First-principles data

formula, space group, method, volume [Å³ per atom]
Al3AgLa2CaGe2, Amm2, PET-OMat-S (machine-learned potential), 22.8